Simulation summary

ordered Ga₀.₂₅Al₀.₇₅N (Pmn2₁); r2SCAN; Kurtz–Perry effective second-harmonic generation coefficient dKP 1.01 pm/V; maximum second-order NLO coefficient d for co-polarized fundamental and SH waves 1.60 pm/V; Miller coefficient 0.024 pm/V
CuAl₃As₂Se₂ (P4̄m2); r2SCAN; Kurtz–Perry effective second-harmonic generation coefficient dKP 7.85 pm/V; maximum second-order NLO coefficient d for co-polarized fundamental and SH waves 10.7 pm/V; Miller coefficient 0.027 pm/V